Computed values

When Cu3AuS2 (copper gold sulfide) (R32) (uniaxially strained by +4.5% along [0001]) is calculated with SevenNet-l3i5 (machine-learned potential), the volume is 20.1 A^3/atom.
When Y2PdGe6 (yttrium palladium germanide) (Amm2) is calculated with DFT (PBEsol), the volume is 19.5 A^3/atom.
We ran DFT (PBEsol) on AgIn8Bi2 intermetallic (C2/m) (under biaxial strain of -1.2% in the (100) plane) and found that its volume is 25.7 A^3/atom.
We ran HSE06 hybrid DFT on Sc2TaC2 (scandium tantalum carbide) (C2/c) and found that its volume is 14.5 A^3/atom.